DFT results

Task: estimate the r²SCAN, harmonic result for orthorhombic Rb2AgBi in Cmcm, No. 63 (element: Rb).
Answer: one-dimensional root-mean-square displacement of rubidium at 298 K from r2SCAN 0.197 Å